Simulation summary

We ran GGA-PBEsol on SbTeSe3 (space group P21/m) (at 3 GPa) (remark: doubtful: the cell's symmetry or starting geometry may have kept it from a lower structure) and found that its spectral reflectance at 589 nm is 56.14 %, its index of refraction at 589 nm is 3.800, its absorption index k at 589 nm is 3.408, its index of refraction at 193 nm is 1.076 and its absorption index k at 193 nm is 1.778.

When Y3CuSe6 (space group P-1) is calculated with r²SCAN, the incompressibility is 55 GPa.

We ran GGA-PBEsol on RhKCs2Cl6 (space group Fm-3m, No. 225) (using the Cs2AgRhCl6 cell parameters) and found that its threshold energy for strong absorption (10 per micrometer) is 3.562 eV, its spectral reflectance at 589 nm is 13.54 %, its index of refraction at 589 nm is 2.164, its absorption index k at 589 nm is 0.012, its index of refraction at 193 nm is 1.890 and its absorption index k at 193 nm is 0.219.

We ran DFT-LDA on Sn2Sc2Ba2O (space group I4/mmm, No. 139) and found that its second-order elastic constant C44 is 19.07 GPa, its ν_VRH is 0.239, its longitudinal acoustic velocity (polycrystalline average) is 3.940 km/s, its isotropic aggregate V_S is 2.306 km/s and its Debye temperature (elastic) is 257.7 K.

When HgKPS4 (space group I-4, No. 82) is calculated with BEEF-vdW, the enthalpy of formation is -0.50 eV per atom.

When CuAlS2 (space group P63/mmc) is calculated with M06-2X, the threshold energy for strong absorption (10 per micrometer) is 5.583 eV, the spectral reflectance at 589 nm is 14.12 %, the index of refraction at 589 nm is 2.204, the absorption index k at 589 nm is 0.000, the index of refraction at 193 nm is 3.017 and the absorption index k at 193 nm is 0.630. Experiment gives CuAlS2 (chalcopyrite, I-42d) a refractive index of 2.4.

When InPd7 (space group I4/mmm, No. 139) is calculated with r²SCAN, the average volume per atom is 15.5 Å^3/atom.

We ran r²SCAN on Pb2ZrO2Se2 (space group I4/mmm) (+3% uniaxial strain along [110]) and found that its electron effective mass m* is 0.29 m_e.

When LaSrO4 (space group Cm, No. 8) is calculated with SevenNet-l3i5 (machine-learned potential), the average volume per atom is 16.7 Å^3/atom.

We ran SevenNet-0 (machine-learned potential) on Ni2Au3Ca (space group P6/mmm, No. 191) and found that its average volume per atom is 18.4 Å^3/atom.

When CrCoLa2O6 (space group R-3, No. 148) is calculated with PBE+U, the net spin moment is 0.30 Bohr magnetons per atom.

We ran HSE on Al5Cu6Ti (space group Cmmm, No. 65) and found that its DOS within ~0.4 eV of E_F is 0.347 states/eV per atom.

We ran r²SCAN on Al2Ni4IrRuC (space group P4/mmm, No. 123) (uniaxially strained by +2.4% along [110]) and found that its DOS within ~0.4 eV of E_F is 0.582 states/eV per atom, its strain-induced change in total energy is 3.772 meV per atom and its uniaxial stress (tension positive) is 4.034 GPa.

We ran GGA-PBEsol on CaB2Se4 (space group I4/m, No. 87) and found that its electron effective mass m* is 0.87 m_e.

When MgCaRb2Sb2 (space group P-4m2, No. 115) (uniaxially strained by +1% along [001]) is calculated with vdW-DF3-opt2, the calculated band gap E_g is 1.05 eV.

We ran MS-B86bl on LaHBrI (space group P-3m1) and found that its calculated band gap E_g is 3.54 eV.